Calculated properties

β-Si<sub>3</sub>N<sub>4</sub>(0001) functionalized with NH<sub>2</sub> at 6.0/nm² and NH at 6.0/nm², band of the scissor of CH2 bonded to two C (2 modes per cell) at the reacting site after the step Ru(chd)(CO)3 → Ru(chd)(CO)2* + CO (chd = 1,3-cyclohexadiene), 1.5 nm² cell; r2SCAN+rVV10 (remark: the product may have lower forms); relative weight of the specified vibration in the band 80 %
C/Os(0001) (single adatom); RPBE (remark: the same calculation in r2SCAN+rVV10 missed its lab check on barriers); lowest hopping diffusion barrier 0.845 eV
rutile titanium(IV) oxide (space group P4<sub>2</sub>/mnm, no. 136), Al<sub>Ti</sub>-Mg<sub>Ti</sub>, charge 0, spin 1/2, about C1 symmetry, nucleus: O with 1 O at 1.33 Å, 1 Al at 1.94 Å, 1 Mg at 2.29 Å and 1 Ti at 2.63 Å, 1.33 Å from the atom with the most spin; HSE06 hybrid DFT (remark: a lower, rearranged state exists; the sign means little, as η is near 1); oxygen-17 quadrupole coupling constant (QCC) -14.9 MHz; quadrupolar asymmetry parameter η<sub>Q</sub> 0.90
SiCl2I adsorbed on Co/Si-terminated CoSi2(110); RPBE//rev-vdW-DF2 (remark: the same calculation in rev-vdW-DF2 missed its lab check; some starts fell apart, so it may be short-lived); energy of formation from HCl(g), SiH<sub>4</sub>(g), HI(g) and H<sub>2</sub>(g) -2.66 eV